Calculated properties

Within r2SCAN on r2SCAN+rVV10 geometries, a surface As atom (bonded to 3 Ga, and to Ti of the adsorbate; 0.2 Å below the adsorbate-free surface's top heavy atom) beside intact adsorbed Ti(NMe2)4 on bare GaAs (110) substrate (coverage 0.74 × 10¹⁴ cm⁻²) is found to have a Bader atomic charge q(As) in the electronic ground state of -0.86 e and a final-state partial charge on As from Bader analysis, including the charge of the core hole of -0.85 e. The silicon–vacancy complex (Si_In–V_In) in CuAu-I ordered In0.5Ga0.5As in P-4m2 (q = -2, mostly random alloy modeled by alternating In/Ga (001) layers) was studied in r2SCAN, where its Bader charge of one As atom 1.2 Å from the defect center equals -0.56 e, its Bader charge of one As atom 3.0 Å from the defect center equals -0.50 e, its Bader charge of one As atom 3.1 Å from the defect center equals -0.51 e, its As Bader charge (mean of 2 atoms, 3.2 Å from defect centre) equals -0.76 e, its Ga Bader charge (mean of 2 atoms, 3.4 Å from defect centre) equals 0.65 e and its Ga Bader charge (mean of 2 atoms, 3.5 Å from defect centre) equals 0.63 e.